Computed values

Cu1 Sc2 Se1 [Cmcm, orthorhombic] was studied in r2SCAN (remark: another defect is cheaper), where its energy of the cheapest swap of two unlike atoms equals 2.80 eV.